Calculated properties

- monoclinic Hf₂ZrSSe₅ (Cm): r²SCAN+D3(BJ) formation energy -1.61 eV/atom
- NiSbTe (P3m1): BEEF-vdW formation energy -0.17 eV/atom
- Pd2Cd5Au (Cmmm): AM05 (remark: doubtful: it includes the strain energy of another functional's geometry) formation energy -0.25 eV/atom
- Li4Mg2Cd2Bi3Sb (Fmm2): r2SCAN formation energy -0.47 eV/atom
- monoclinic In₂NbVO₈ (P2): LDA formation energy -2.45 eV/atom
- BaAs2Bi (C2/m): LDA formation energy -0.58 eV/atom
- monoclinic LaInSe₂ (P2₁/m): r2SCAN formation energy -1.59 eV/atom
- monoclinic W₂Ti₂Si₃Ge (Pm): r2SCAN formation energy -0.20 eV/atom
- trigonal CsNa₂I₃ (P3̄m1): r2SCAN formation energy -1.67 eV/atom
- orthorhombic Y₃Au₃Ag₃Al₂Ga (Imm2): r²SCAN+SOC (remark: doubtful: it includes the strain energy of another functional's geometry) formation energy -0.57 eV/atom
- rhombohedral YTl₂InCl₆ (R3): mBEEF formation energy -1.74 eV/atom
- tetragonal GaAlSb₂ (I4̄2d): r2SCAN formation energy -0.24 eV/atom
- tetragonal Tl₂CdF₄ (I4/mmm): LDA formation energy -1.95 eV/atom
- orthorhombic Ca₆PtAg (Amm2): HSE06 formation energy -0.38 eV/atom
- W2SSe3 (P-3m1): PET-MAD-S 1.6 (machine-learned potential) (remark: doubtful: it includes the strain energy of another functional's geometry) formation energy -0.45 eV/atom
- hexagonal CsZnAs (P6₃/mmc): r2SCAN formation energy -0.56 eV/atom
- orthorhombic TiMoSi₂ (Pmm2): PET-OMAD-S (machine-learned potential) formation energy -0.47 eV/atom
- orthorhombic La₂CuPtAu₂Ge₄ (C222): optB88-vdW (remark: doubtful: it includes the strain energy of another functional's geometry) formation energy -0.64 eV/atom
- trigonal Li₂BaCaSb₂ (P3̄m1): r2SCAN formation energy -1.14 eV/atom
- MgScCu2 (P63/mmc): AM05+SOC (remark: doubtful: it includes the strain energy of another functional's geometry) formation energy -0.15 eV/atom
- hexagonal FeCo₅ (P6̄2m): RPA@PBEsol (remark: doubtful: it includes the strain energy of another functional's geometry) formation energy 0.02 eV/atom
- tetragonal Na₂ClI (I4̄2d): r2SCAN formation energy -1.75 eV/atom
- monoclinic RbAsS₂ (Cc): rev-vdW-DF2 (remark: doubtful: it includes the strain energy of another functional's geometry) formation energy -0.71 eV/atom
- Mg4Sn3GeAs8 (P1): AM05 (remark: doubtful: it includes the strain energy of another functional's geometry) formation energy -0.25 eV/atom
- RhAg4 (I4/m): HSE06 formation energy 0.15 eV/atom
- YNbGe (P4/nmm): PET-OMat-S (machine-learned potential) formation energy -0.66 eV/atom
- rhombohedral In₇P₃AsSb₃ (R3m): MS0 (remark: doubtful: it includes the strain energy of another functional's geometry) formation energy -0.15 eV/atom
- monoclinic ZrPd₄Pt₄ (Cm): mBEEF (remark: doubtful: it includes the strain energy of another functional's geometry) formation energy -0.52 eV/atom
- rhombohedral Ge₃Sn (R3m): revTPSS (remark: doubtful: it includes the strain energy of another functional's geometry) formation energy 0.04 eV/atom
- orthorhombic Ta₂SiC (Immm): RPA@r²SCAN formation energy -0.19 eV/atom
- NbNiGe (I4/mmm): PBEsol formation energy -0.52 eV/atom
- MgTi2Sn (P4/mmm): r2SCAN formation energy -0.21 eV/atom